Simulation summary

thermal ALD of WSi2 on Si-terminated tetragonal WSi2(112) from WCl5, then SiHCl3, then H2, doses: 10 Pa for 2 s then 100 Pa for 10 s then 100 Pa for 10 s, with 5 s purges by a mean-field microkinetic model on optB88-vdW//rev-vdW-DF2 (worse than guessing on published processes) (remark: this model missed its lab check; some by-products' volatility is assumed; saturation is unsure, as dense layers rebuild the surface; no growth of WSi2; that may be false, as this functional puts deposition too far uphill) -> net growth per cycle (GPC) of Si at 100 °C 0.00 atoms/nm², net growth per cycle (GPC) of W at 100 °C 0.00 atoms/nm², net growth per cycle (GPC) of Si at 300 °C -0.011 atoms/nm², net growth per cycle (GPC) of W at 300 °C 0.00 atoms/nm², net growth per cycle (GPC) of Si at 400 °C -0.18 atoms/nm², net growth per cycle (GPC) of W at 400 °C -0.086 atoms/nm²